Simulation summary

## beta-YF₃
HSE06 results
computed energy gap: 10.26 eV

## anticotunnite Cs₂Se
r²SCAN+rVV10 results
E_f: -1.32 eV/atom

## PuRuB₄ (plutonium ruthenium boride) (Cmmm, no. 65), (021) surface plane
r2SCAN results
work function: 3.44 eV

## LaNi4P3 (P4/mmm)
phonons alone in r²SCAN, at 300 K results
electron mean free path λ at 300 K (r2SCAN): 2.6 nm

## Sc₄SeS₄ (C2/m, no. 12)
r2SCAN results
net magnetic moment μ: 0.00 μ_B/atom

## X2-Sc₂SiO₅
PBE0 results
computed energy gap: 7.22 eV

## intermetallic TiCu₅ (F4̄3m, no. 216)
isotropic Eliashberg theory in PBEsol results
isotropic Migdal–Eliashberg critical temperature: 7.5 K

## HgTeO₃ (P1̄, no. 2)
HSE06, on the structure from r²SCANh, of the electrons alone, at long wavelengths results
refractive index n (HSE06): 2.086
optical birefringence from the HSE06 hybrid functional: 0.054

## Hg₂GeSiP₄ (I4̄, no. 82)
HSE06 results
average volume per atom: 21.7 Å³/atom

## Bi₂SnTe₄ (bismuth tin telluride) (R3̄m, no. 166)
r²SCAN+rVV10 results
shear modulus of elasticity: 21 GPa
Young's modulus: 51 GPa

## CdTe (cadmium telluride) (P6₃mc, no. 186)
HSE06 results
E_f: -0.59 eV/atom
experiment: CdTe (F-43m): formation enthalpy = -92.5 kJ/mol (single crystal, 298 K)

## intermetallic CaRh₂ (Fd3̄m, no. 227)
anisotropic Eliashberg theory in PBEsol results
critical temperature within the anisotropic Migdal–Eliashberg formalism: 15.9 K
experiment: superconducting temperature = 6.4 K (C15)

## D022 TiAl₃
r²SCAN, from the Fermi surface results
average plasma frequency: 4.41 eV

## Na₃WN₃ (sodium tungsten nitride) (Cc, no. 9)
r2SCAN results
mass density: 4.60 g cm⁻³
energy above the lowest-energy combination of other phases: -59 meV per atom
cohesion energy: 4.26 eV/atom

## MgBe₂Se₃ (magnesium beryllium selenide) (Cmc2₁, no. 36)
r2SCAN results
mass density: 3.89 g cm⁻³
energy above the lowest-energy combination of other phases: 33 meV per atom
cohesion energy: 3.90 eV/atom

## Li2MgSiTe4 (I-42m)
a thermal average over PBEsol's bands (fitted to HSE06's, with spin-orbit coupling) results
conduction-band conductivity mass m*σ based on HSE06 band energies: 0.431 mₑ

## Ba₃RuO₇ (barium ruthenium oxide) (P4/mbm, no. 127)
r2SCAN results
average volume per atom: 15.6 Å³/atom

## Ta2CN (P4/mmm)
r2SCAN results
average interband ε2 from 800 to 2500 nm: 29.6
spectrally averaged (700–1350 nm) volume-normalised absorption of a small nanosphere in water: 1.41 μm² per μm³
spectrally averaged (400–700 nm) volume-normalised absorption of a small nanosphere in water: 27.7 μm² per μm³

## GaS (gallium sulfide) (R3̄m, no. 166)
HSE06 with spin-orbit coupling where it matters, at 300 K results
density of states effective mass of holes calculated with the HSE06 hybrid functional: 1.09 mₑ

## LaRhTeO₆ (P3̄1c, no. 163), temperature: 600, carriers: electrons, doping: 19
phonons at Γ and the response to a field (r²SCAN+rVV10) results
εs (AMSET input): 13.4
effective polar-mode energy Epo: 45 meV

## La4O4Se2S (Amm2)
r2SCAN results
a-axis lattice thermal conductivity at 300 K (r2SCAN, phonon BTE): 3.98 W/(m·K)
κ_lat,b (300 K, BTE, r2SCAN): 5.61 W/(m·K)
lattice thermal conductivity along the c axis at 300 K (BTE, r2SCAN): 2.16 W/(m·K)
phonon mean free path at 50% cumulative lattice thermal conductivity at 300 K (BTE, r2SCAN): 13.9 nm
κL (avg., isotopically pure, 300 K, r2SCAN-BTE): 3.94 W/(m·K)
Γ_4ph/Γ_total of heat-carrying phonons at 300 K (r2SCAN, BTE): 6.4 %

## Cd₂MoO₄(SeO₃) (P2₁, no. 4)
HSE06 results
average volume per atom: 16.5 Å³/atom

## intermetallic Sc₂RhGa (Fm3̄m, no. 225)
r2SCAN results
bulk modulus K: 116 GPa

## Ca₄Se₃ (calcium selenide) (R3̄m, no. 166)
r²SCAN+rVV10 results
plasma frequency for light polarized along a: 1.23 eV
ωp (E ∥ b): 1.23 eV
Drude plasma frequency for E ∥ c: 0.59 eV
maximum plasma frequency over all directions: 1.23 eV

## Ho₄SeS₂ (R3̄m, no. 166)
r2SCAN results
remark: 4f moments left out
net magnetic moment μ: 0.00 μ_B/atom

## wurtzite-stannite Cu₂MgSiSe₄
Boltzmann equation in r²SCAN results
wave-like tunneling fraction of the lattice thermal conductivity at 300 K from the Boltzmann transport equation with r2SCAN: 3.62 %
κph anisotropy ratio (max/min, 300 K, r2SCAN-BTE): 1.20
lattice thermal conductivity along the least conductive direction at 300 K (BTE, r2SCAN): 3.10 W/(m·K)
mean relative phonon linewidth at 300 K (BTE, r2SCAN): 2.32 %
BTE-calculated mean phonon thermal conductivity κph at 300 K using the r²SCAN functional: 3.51 W/(m·K)

## InSbTe2 (R-3m)
r²SCAN+rVV10 results
average volume per atom: 31.3 Å³/atom

## BiInSe₃ (bismuth indium selenide) (R3m, no. 160)
ensemble Monte Carlo (on r²SCAN's valleys corrected by HSE06) results
relative decrease in electron velocity between the peak-velocity field and twice that field: 22 %
electron peak velocity v_peak: 0.82 10⁷ cm/s
electric field to reach 90% of the maximum electron drift velocity: 35 kV/cm
MC-simulated electron mobility μn along the applied field: 280 cm²/Vs
threshold field Eth for peak electron velocity: 52 kV/cm
average carrier energy for electrons under a 100 kV/cm applied field: 0.314 eV

## (101̄1)-oriented intermetallic Cs₅Bi₂ surface (R3̄m, no. 166)
r2SCAN results
remark: perhaps lowered by a distortion
surface energy σ: 0.16 J/m^2

## ScZrN₂ (scandium zirconium nitride) (P4/mmm, no. 123), (001) surface plane
r2SCAN results
surface energy σ: 1.56 J/m^2

## GeTe (Pnma)
strained cells' stresses (r²SCAN+D4) results
AMSET input longitudinal modulus: 41 GPa

## intermetallic Ca₂CoIn₈ (P4/mmm, no. 123)
r2SCAN results
largest atom-resolved magnetic moment: 0.94 Bohr magnetons
volume magnetization μ0M: 0.00 T
magnitude of the spin polarisation P at the Fermi energy: 0.00 %
min(E_non-FM) − EFM: -16 meV per magnetic atom